Simulation summary

HSE06 predicts that CuTa2 (I4/mcm) has a near-Fermi-level density of states (DOS, window half-width ≈ 0.2 eV) of 0.505 states/eV per atom.
PBEsol predicts that Al2Zr3Sc (P-4m2) (on the lattice of ScZr3Sn2) has a near-Fermi-level density of states (DOS, window half-width ≈ 0.2 eV) of 0.877 states/eV per atom, a Drude ħω_p (rms average over x, y and z) of 2.703 eV, an unscreened plasma energy in the basal plane of 2.917 eV, an intraband plasma frequency ω_p (E ∥ c) of 2.214 eV, a ⟨ρλ⟩ (orientational average) of 19.12 10⁻¹⁶ Ω m² and a resistivity–mean free path product in the basal plane of 16.32 10⁻¹⁶ Ω m².
HSE06 predicts that CuTi5 (Cmmm) (on the lattice of V5Cu) has a near-Fermi-level density of states (DOS, window half-width ≈ 0.2 eV) of 0.854 states/eV per atom.
PBEsol gives Ta2TiSb (P4_2/mmc) a near-Fermi-level density of states (DOS, window half-width ≈ 0.2 eV) of 1.105 states/eV per atom, a stiffness matrix element C11 of 293.9 GPa, a stiffness matrix element C12 of 119.1 GPa, a stiffness matrix element C13 of 117.5 GPa, a stiffness matrix element C33 of 295.0 GPa and a stiffness matrix element C44 of 20.51 GPa.
PBEsol predicts that tetragonal Mn3Ge (I4/mmm) (remark: not the ground state) has a near-Fermi-level density of states (DOS, window half-width ≈ 0.2 eV) of 0.760 states/eV per atom, a mean Fermi velocity ⟨v_F⟩ of 2.592 10⁵ m/s, a near-E_F spin polarization of -8.76 % and a max. atomic spin moment m_s of 1.769 μ_B. As measured, it has an ordered moment of 3.3 μB (D0_22, for Mn, 298 K, composition Mn3.4Ge, site I, alternative solution).
WC gives CoIrMnSi (F-43m) (at 12 GPa) a near-Fermi-level density of states (DOS, window half-width ≈ 0.2 eV) of 0.264 states/eV per atom, a mean Fermi velocity ⟨v_F⟩ of 5.643 10⁵ m/s, a near-E_F spin polarization of 89.66 % and a max. atomic spin moment m_s of 3.148 μ_B.
r²SCAN gives NiCoZr2 (P2_1/m) (at 4 GPa) a near-Fermi-level density of states (DOS, window half-width ≈ 0.2 eV) of 0.788 states/eV per atom.
PBEsol gives TiW3 (Pmm2) (on the lattice of W3Mo) (remark: doubtful) a near-Fermi-level density of states (DOS, window half-width ≈ 0.2 eV) of 0.883 states/eV per atom.
HSE06 gives C40 NbSi2 a near-Fermi-level density of states (DOS, window half-width ≈ 0.2 eV) of 0.294 states/eV per atom.
LDA predicts that In5PSb4 (R3m) (+3% biaxial strain in the (0001) plane, other dimensions held) has a near-Fermi-level density of states (DOS, window half-width ≈ 0.2 eV) of 0.072 states/eV per atom.
HSE06 gives Mo4Nb3Ta (Pmmm) (+1.6% uniaxial strain along [010]) a near-Fermi-level density of states (DOS, window half-width ≈ 0.2 eV) of 0.555 states/eV per atom, an energy difference ΔE with respect to the unstrained lattice of 1.385 meV/atom and a tension-positive uniaxial stress of 2.111 GPa.
r²SCAN predicts that Ni8Co (I4/mmm) has a near-Fermi-level density of states (DOS, window half-width ≈ 0.2 eV) of 0.975 states/eV per atom, a near-E_F spin polarization of -71.83 % and a max. atomic spin moment m_s of 2.059 μ_B.
PBEsol+SOC predicts that Rh2W (Immm) (on the lattice of WCo2) has a near-Fermi-level density of states (DOS, window half-width ≈ 0.2 eV) of 0.782 states/eV per atom.
r²SCAN gives InAuLaCa (F-43m) a near-Fermi-level density of states (DOS, window half-width ≈ 0.2 eV) of 0.574 states/eV per atom, a mean Fermi velocity ⟨v_F⟩ of 5.405 10⁵ m/s, a Drude ħω_p (rms average over x, y and z) of 4.659 eV and a ⟨ρλ⟩ (orientational average) of 13.87 10⁻¹⁶ Ω m².
BEEF-vdW predicts that Ga2NbTiAs2 (P4mm) has a near-Fermi-level density of states (DOS, window half-width ≈ 0.2 eV) of 0.527 states/eV per atom.
PBEsol predicts that La4P3Sb (Cmmm) (on the lattice of Y4P3Sb) has a near-Fermi-level density of states (DOS, window half-width ≈ 0.2 eV) of 0.176 states/eV per atom.
HSE06+D3(BJ) predicts that TiHfTe4 (P2/m) has a near-Fermi-level density of states (DOS, window half-width ≈ 0.2 eV) of 0.234 states/eV per atom, a shear modulus (VRH average) of 32.48 GPa, a Young's modulus (Voigt–Reuss–Hill average) of 76.57 GPa and a Poisson's ratio (Voigt–Reuss–Hill average) of 0.179.
r²SCAN+rVV10 gives Mo2GeSi3 (Amm2) a near-Fermi-level density of states (DOS, window half-width ≈ 0.2 eV) of 0.074 states/eV per atom.
r²SCAN+rVV10 gives Co4IrSc (F-43m) a near-Fermi-level density of states (DOS, window half-width ≈ 0.2 eV) of 0.781 states/eV per atom, a near-E_F spin polarization of -61.85 % and a max. atomic spin moment m_s of 1.897 μ_B.
r²SCAN predicts that ZnRu3 (P-6m2) (-1% biaxial strain in the (10-10) plane) has a near-Fermi-level density of states (DOS, window half-width ≈ 0.2 eV) of 0.564 states/eV per atom, a mean Fermi velocity ⟨v_F⟩ of 5.185 10⁵ m/s, an energy difference ΔE with respect to the unstrained lattice of 4.476 meV/atom and a direction-averaged in-plane stress σ_ip (positive for tension) of -5.508 GPa.
MS2 predicts that SnZnCa (P6_3mc) (at 1 GPa) has a near-Fermi-level density of states (DOS, window half-width ≈ 0.2 eV) of 0.122 states/eV per atom.
HSE06 gives Mg2Cu3S4Te (R3m) (-3% uniaxial strain along [0001]) a near-Fermi-level density of states (DOS, window half-width ≈ 0.2 eV) of 0.542 states/eV per atom, an energy difference ΔE with respect to the unstrained lattice of 4.249 meV/atom and a tension-positive uniaxial stress of -2.083 GPa.
OFR2 predicts that Ga3InNAs3 (Pm) has a near-Fermi-level density of states (DOS, window half-width ≈ 0.2 eV) of 0.044 states/eV per atom.
LDA predicts that V2NbS6 (R-3) has a near-Fermi-level density of states (DOS, window half-width ≈ 0.2 eV) of 0.715 states/eV per atom, a near-E_F spin polarization of 5.04 % and a max. atomic spin moment m_s of 0.420 μ_B.
HSE12s gives Ti2Ni (I4/mcm) a near-Fermi-level density of states (DOS, window half-width ≈ 0.2 eV) of 0.759 states/eV per atom.
PBEsol gives CuNiBa2 (R3m) a near-Fermi-level density of states (DOS, window half-width ≈ 0.2 eV) of 1.008 states/eV per atom, a mean Fermi velocity ⟨v_F⟩ of 2.682 10⁵ m/s, a shear modulus (VRH average) of 7.27 GPa, a Young's modulus (Voigt–Reuss–Hill average) of 19.31 GPa, a stiffness matrix element C11 of 45.34 GPa and a stiffness matrix element C12 of 17.40 GPa.
rMS-RPBEl gives TaNbPd2 (P4/mmm) a near-Fermi-level density of states (DOS, window half-width ≈ 0.2 eV) of 0.751 states/eV per atom.
PBEsol gives Zr4AsC2S (P-6m2) (on the lattice of Zr4AsN2S) a near-Fermi-level density of states (DOS, window half-width ≈ 0.2 eV) of 0.403 states/eV per atom.
revTPSS gives BiInScO2 (I4mm) (+2.4% biaxial strain in the (001) plane) a near-Fermi-level density of states (DOS, window half-width ≈ 0.2 eV) of 0.223 states/eV per atom.
HLE17 gives BaLaCuO4 (I4mm) (+2% biaxial strain in the (001) plane) a near-Fermi-level density of states (DOS, window half-width ≈ 0.2 eV) of 0.272 states/eV per atom.
BEEF-vdW predicts that ZnLiRbF6 (P312) (+0.75% uniaxial strain along [0001]) (remark: doubtful: the average over energy may be far from the value at the Fermi level itself, and can even change the other way) has a near-Fermi-level density of states (DOS, window half-width ≈ 0.2 eV) of 1.697 states/eV per atom.
HSEsol gives InZr4Sc (Cmmm) a near-Fermi-level density of states (DOS, window half-width ≈ 0.2 eV) of 0.619 states/eV per atom.